rVV10 run on BiAgCs2Cl6 double perovskite finished: energy of formation = -1.54 eV per atom
HSE06+D3 run on pyrite-type OsSe2 finished: energy of formation = -0.44 eV per atom [lab value: formation enthalpy = -28.7 kcal/mol (298 K)]